The (100) surface of RbNa4I5 [C2/m] (13.4 Å film) was studied in HSE, where its electron affinity equals 2.35 eV.
Within r²SCAN, Fe13Co3 [P4/mmm] is found to have a bulk modulus of 194 GPa.
Hafnium substituting for barium (Hf_Ba) in BaAu₃Si [#12] (1 in 6) was studied in r²SCAN, where its density of states within about 0.4 eV of the Fermi level equals 0.354 states/eV per atom.
Within EAM (force field), Ta₆Ag₃Au [#38] (remark: doubtful: it relaxed to a cell whose proportions differ from the given one's by over 8%) is found to have a bulk modulus of 144 GPa.
Within LDA, a neutral zirconium vacancy defect (Vac_Zr) in Zr₃Co₂PdAl₃ [#157] (27-atom cell) is found to have a density of states within about 0.4 eV of the Fermi level of 0.729 states/eV per atom.
Within HSE, the (11-20) surface of In2Ga2AsSb3 [P3m1] (8.8 Å film) is found to have a theoretical band gap of 1.51 eV.
Antimony substituting for sulfur (Sb_S) in TaSnS₂Se₂ [#164] (1 in 8) was studied in rSCAN (remark: doubtful: it includes the strain energy of another functional's geometry), where its substitution energy equals 2.18 eV.
HgZnS₂ [#26] was studied in GGA-PBEsol, where its theoretical band gap equals 0.55 eV.